DFT results

the fourth transition state in the aqueous oxidation of the Cd-Te bond of Cd(OH)(H2O)2-TeH (a cluster model of CdTe) by H2O2, 3 further explicit waters, etchant at 1 mol/L, multistep oxidation; at this point: Te-O forms and 2 H transfers | B3LYP-D4/C-PCM | distance between the central Cd and the leaving Te: 2.825 Å | magnitude of the imaginary wavenumber: 613 cm^-1